cubic ordered InAs0.25P0.75 (P-43m), interstitial O, alloy with ordered site occupancies; r2SCAN+rVV10; distance between O and its nearest neighbor P in the 0 charge state 1.59 Å